DFT results

Calculations on a surface Mg atom (bonded to 5 O, and to N of the adsorbate; 0.3 Å above the adsorbate-free surface's top heavy atom) beside the adsorbed product of the step SiMe3(NMe2) → SiMe3* + NMe2* on clean MgO(100) surface (surface coverage 0.71 nm⁻²) with r²SCAN on r²SCAN+rVV10 geometries (remark: the product may have lower forms) yield an initial-state Bader charge of Mg (no core hole) of 1.67 e and a final-state partial charge on Mg from Bader analysis, including the charge of the core hole of 2.25 e.